Computed values

| Formula | Space group | Theory | Frequency of the lowest Γ-point optical mode (negative values denote imaginary frequencies) [cm^-1] |
|---|---|---|---|
| orthorhombic Mo3NbCN3 | Amm2 | DFT (PBEsol) | -92.40 |